[r2SCAN meta-GGA] Pd3S (space group Cmcm, No. 63): density of electronic states g(E) within roughly 0.2 eV on either side of the Fermi level = 0.345 states/eV per atom